[r²SCAN+rVV10 on rev-vdW-DF2 geometries] pristine (111) facet of Cu, ordered monolayer of the carboxylic acid C12H24O2 (R-COOH → RCOO* + ½ H2, R = undecyl), 3.64 molecules per nm², 1 per cell (remark: not checked against measurements): monolayer formation energy per molecule from the uncoated substrate and the vapor (negative values favorable) = -1.64 eV, bare-surface work function Φ0 = 4.95 eV